Calculated properties

Crystal & System & Functional & Remark & Infrared intensity (per cell, field normal to the surface) [km/mol] \\
\hline
α-cristobalite SiO2(101) with 4.9 single silanols per nm² & band of the Si-O stretch of OH bonded to Si (mixed with the motion of the slab's own bonds; the lower in wavenumber of 2 such; 2 modes per cell) at the reacting site after the step O-H* + SiMe3(OMe) → O-SiMe2(OMe)* + CH4, 1.6 nm² cell & rev-vdW-DF2 & not checked against measurements; the product may have lower forms & 210 \\